First-principles data

HSE gives Ge on Si's site next to interstitial Cu in α-quartz SiO2 in P3221 (charge 0, spin 1/2, about C1 symmetry, nucleus: Si with 4 O at 1.61 to 1.62 Å, 2.78 Å from the atom with the most spin) (remark: this charge is never the stable one; the isotropic part lacks core polarization) a principal ²⁹Si hyperfine value (smallest in size) of -1.89 MHz, a principal ²⁹Si hyperfine value (middle in size) of -2.18 MHz and a principal ²⁹Si hyperfine value (largest in size) of -7.59 MHz.

HSE gives P on Si's site next to Ti on Hf's site in HfSiO4 in I41/amd (charge -1, spin 1, about Cs symmetry, nucleus: Si with 4 O at 1.60 to 1.63 Å, 3.51 Å from the atom with the most spin) (remark: the isotropic part lacks core polarization) a principal ²⁹Si hyperfine value (smallest in size) of -3.70 MHz, a principal ²⁹Si hyperfine value (middle in size) of -4.39 MHz and a principal ²⁹Si hyperfine value (largest in size) of -5.17 MHz.

HSE gives Ru_i in 4H-SiC in P6_3mc (4H polytype, charge +1, spin 1/2, about Cs symmetry, nucleus: Si with 4 C at 1.88 Å, 3.76 Å from the atom with the most spin) (remark: the isotropic part lacks core polarization) a principal ²⁹Si hyperfine value (smallest in size) of -23.9 MHz, a principal ²⁹Si hyperfine value (middle in size) of -24.4 MHz and a principal ²⁹Si hyperfine value (largest in size) of -30.1 MHz.

HSE gives a Cr_i-Zn_Si pair in diamond cubic Si in Fd-3m (charge 0, spin 2, about Cs symmetry, nucleus: Si with 4 Si at 2.33 to 2.41 Å and 1 Cr at 2.55 Å, 2.55 Å from the atom with the most spin) (remark: the isotropic part lacks core polarization) a principal ²⁹Si hyperfine value (smallest in size) of 8.49 MHz, a principal ²⁹Si hyperfine value (middle in size) of 9.62 MHz and a principal ²⁹Si hyperfine value (largest in size) of 11.2 MHz.

HSE predicts that Hf on Si's site next to O on N's site in β-Si3N4 in P63/m (charge 0, spin 1/2, on the N site with 3 Si at a mean 1.73 Å, about Cs symmetry, nucleus: Si with 4 N at 1.68 to 1.76 Å, 2.95 Å from the atom with the most spin, mean of 2 alike) (remark: this charge is never the stable one; the isotropic part lacks core polarization) has a principal ²⁹Si hyperfine value (smallest in size) of -1.07 MHz, a principal ²⁹Si hyperfine value (middle in size) of -1.50 MHz and a principal ²⁹Si hyperfine value (largest in size) of -11.8 MHz.

HSE predicts that Hg_Si in zinc-blende SiGe in F-43m (an ordered alloy, charge +1, spin 3/2, about Td symmetry, nucleus: Si with 4 Ge at 2.38 to 2.40 Å, 3.96 Å from the atom with the most spin, mean of 12 alike) (remark: the ground state is unsure; probably depends on the cell's size; sensitive to the k-mesh; the isotropic part lacks core polarization) has a principal ²⁹Si hyperfine value (smallest in size) of 1.87 MHz, a principal ²⁹Si hyperfine value (middle in size) of 1.89 MHz and a principal ²⁹Si hyperfine value (largest in size) of -1.93 MHz.

HSE predicts that a V_Si-P_Si pair in ZrSiO4 in I4_1/amd (charge 0, spin 1/2, about Cs symmetry, nucleus: Si with 4 O at 1.62 to 1.64 Å, 3.38 Å from the atom with the most spin) (remark: the isotropic part lacks core polarization) has a principal ²⁹Si hyperfine value (smallest in size) of -0.51 MHz, a principal ²⁹Si hyperfine value (middle in size) of 0.56 MHz and a principal ²⁹Si hyperfine value (largest in size) of 0.67 MHz.